We ran PET-OMat-S+D3(BJ) (machine-learned potential) on tetragonal Sr3ZnS4 (P4/mmm) and found that its frequency of the lowest Γ-point optical mode (negative values denote imaginary frequencies) is -164.2 cm^-1.
We ran HSE06 on KTe (Pbam) and found that its calculated direct band gap is 1.593 eV.
When orthorhombic RhAgCu5Al (Pmm2) is calculated with SevenNet-l3i5 (machine-learned potential), the ΔHf is -0.04 eV atom⁻¹.
When cubic BaPbHf2O6 (Fm-3m) is calculated with MS1, the average volume per atom is 14.3 Å3/atom.
When monoclinic FeGe4S2Te3 (Cm) is calculated with SevenNet-l3i5 (machine-learned potential), the ΔHf is -0.05 eV atom⁻¹.
We ran PET-OMat-S (machine-learned potential) on tetragonal Co2Ag3Al3 (P4/mmm) and found that its frequency of the lowest Γ-point optical mode (negative values denote imaginary frequencies) is 67.99 cm^-1.
When monoclinic gallium antimonate (GaSbO4) (P2/c) is calculated with HSE06, the E_onset (α = 10 μm⁻¹) is 5.105 eV, the optical reflectance for 589 nm light is 10.43 %, the 589 nm refractive index is 1.954, the imaginary part of the refractive index at 589 nm is 0.000, the 193 nm refractive index is 2.186 and the imaginary part of the refractive index at 193 nm is 0.390.
We ran PBEsol on tetragonal MnMo3Ga4 (P4/mmm) (remark: not the ground state; doubtful) and found that its ρ_calc is 8.917 g/cm3.
We ran PBEsol on MgCu2SiS2Se2 (C2) and found that its orientationally averaged effective hole mass (harmonic average) is 0.470 m₀, its G_VRH is 26.62 GPa, its Young's modulus E in the Hill approximation is 71.45 GPa, its Poisson's ratio from the Hill-averaged bulk and shear moduli is 0.342 and its polycrystalline longitudinal sound velocity is 5.144 km s⁻¹.
We ran PBEsol on tetragonal Nb2Rh2TlSb (I-42d) and found that its frequency of the lowest Γ-point optical mode (negative values denote imaginary frequencies) is 76.47 cm^-1.
When monoclinic GaBiSe2 (C2/c) is calculated with r2SCAN, the average volume per atom is 25.8 Å3/atom.
We ran PBEsol on Cd3Mg3Se2Te4 (Cm) and found that its ΔHf is -0.67 eV atom⁻¹.